CH3C(O)CC(CH)O_ads on iridium (211); rev-vdW-DF2; d(C_ads–Ir_surf), shortest: 2.05 Å; d(O_ads–Ir_surf), shortest: 2.07 Å; longest intra-adsorbate C-C bond length: 1.50 Å; longest C–O bond in the adsorbed species: 1.30 Å